DFT results

With r²SCAN, we obtain for a Fe5SiB2(001) slab (No. 140) (terminated by half a layer of Si over 2 Fe) an isotropic surface stress f (tensile positive) of 2.1 N/m.
With r2SCAN with HSE06 band edges, we obtain for Sc vacancy in ZnSc2O4 (Fd-3m) a number of unpaired electrons in the -2 charge state of 1 and a number of unpaired electrons in the -3 charge state of 0.00.
With HSE06, we obtain for the Zn(Ga)–V(Ga) center in GaSb-I (remark: another spin is within 0.1 eV) a μ_spin(q = -2) of 0 μ_B.
Calculations on a chemically disordered alloy of In6W0.5Te0.5O12 (No. 148) with HSE06 yield a calculated band gap with SOC of 3.23 eV and a calculated bowing parameter b of the energy gap of 0.26 eV.
Calculations on an A15 Nb3Sn(110) slab (No. 223) (terminated by half a layer of Sn over Nb) with r²SCAN yield an E_surf of 2.1 J m-2.
Calculations on F(S) in CdZn4Te4S (No. 44) with r2SCAN+rVV10 with HSE06 band edges yield a (+/-) charge transition level above the VBM of 1.13 eV and a (+/-) charge transition level below the CBM of 0.88 eV.
With r2SCAN+rVV10, we obtain for SbP5 (No. 8) an average volume per atom of 23 Å3/atom.
With r2SCAN+rVV10, we obtain for CuSn2As3 (Cc) a first-neighbor distance r(Cu–As) of 2.35 Å and a first-neighbor distance r(Sn–As) of 2.60 Å.
With r²SCAN, we obtain for a dilute Cu dopant in Ti3Se4 (No. 12) (remark: it replaces Ti; with a chemical potential of -1.29 eV for the replaced atom) a solution enthalpy referenced to the pure solute element of 0.51 eV.
Calculations on a substitutional Ho impurity at the Cu site in Cu₂B₂SeS₃ (C2, no. 5) with r2SCAN with HSE06 band edges (remark: further charges may be stable) yield a ZPL (h⁺ capture at q = +1) of 1.49 eV, a relaxation energy E_rel (hole capture, initial charge +1) of 0.80 eV, an average vibrational quantum for hole capture by a center of charge +1 of 28 meV, a lower bound to the Huang-Rhys S factor for hole capture at a centre in charge state +1 of 28.0, a classical barrier for nonradiative hole capture in charge state +1 of 0.15 eV and an emission peak energy for radiative hole capture in charge state +1 of 0.69 eV.
With r2SCAN with HSE06 band edges, we obtain for Cl(O) in PtP2O6 (No. 53) (site 8i at 0.11 0.26 0.83, in the growth that favours it most) an E_f(q = +1, EF = E_VBM) of 1.37 eV, an E_f(q = 0, EF = E_VBM) of 3.57 eV and an E_f(q = -1, EF = E_VBM) of 6.04 eV.
With r2SCAN+rVV10 with HSE06 band edges, we obtain for F(O) in C8H8O2 (No. 14) (site 4e at 0.11 0.05 0.87, in equilibrium with the phases into which the crystal would decompose) an E_f(q = +1, EF = E_VBM) of -0.28 eV, an E_f(q = 0, EF = E_VBM) of 1.77 eV and an E_f(q = -1, EF = E_VBM) of 3.40 eV.